According to r2SCAN meta-GGA, La3Si2O8Cl (C2/c) has a shear modulus of 44.9 GPa, a Young's modulus of 118 GPa, a Poisson ratio of 0.32, a density of 5.08 g/cm³, a hydrostatic bulk modulus of 106 GPa and a universal anisotropy index of 0.26.

According to r2SCAN meta-GGA, hafnium titanium niobium carbide (Hf2TiNbC4) (P2/m, #10) has a shear modulus of 205 GPa, a Young's modulus of 490 GPa, a Poisson ratio of 0.19, a density of 9.78 g/cm³, a hydrostatic bulk modulus of 266 GPa and a universal anisotropy index of 0.01.

According to r2SCAN+rVV10, cesium rubidium tin sulfide (CsRbSnS3) (C2/m, #12) has a shear modulus of 7.2 GPa, a Young's modulus of 19.0 GPa, a Poisson ratio of 0.33, a density of 3.55 g/cm³, a hydrostatic bulk modulus of 18.1 GPa and a universal anisotropy index of 4.2.

At the r2SCAN meta-GGA level, GaTaO4 (I41md) shows a shear modulus of 109 GPa, a Young's modulus of 283 GPa, a Poisson ratio of 0.30, a density of 8.03 g/cm³, a hydrostatic bulk modulus of 231 GPa and a universal anisotropy index of 0.99.

According to r2SCAN+U, ZnCoTeO6 (P-31c, #163) has a shear modulus of 64.5 GPa, a Young's modulus of 170 GPa, a Poisson ratio of 0.32, a density of 6.11 g/cm³, a hydrostatic bulk modulus of 146 GPa and a universal anisotropy index of 0.84.

According to r2SCAN meta-GGA, lanthanum rhodium copper phosphide (LaRhCuP2) (I-4m2, #119) has a shear modulus of 64.0 GPa, a Young's modulus of 164 GPa, a Poisson ratio of 0.28, a density of 7.34 g/cm³, a hydrostatic bulk modulus of 124 GPa and a universal anisotropy index of 0.39.

At the r2SCAN meta-GGA level, YCuOSe (P4/nmm) shows a shear modulus of 39.3 GPa, a Young's modulus of 103 GPa, a Poisson ratio of 0.31, a density of 6.27 g/cm³, a hydrostatic bulk modulus of 88.8 GPa and a universal anisotropy index of 0.83.

At the r2SCAN meta-GGA level, intermetallic LaCu (Pnma, #62) shows a shear modulus of 13.8 GPa, a Young's modulus of 38.1 GPa, a Poisson ratio of 0.38, a density of 6.84 g/cm³, a hydrostatic bulk modulus of 52.8 GPa and a universal anisotropy index of 1.5.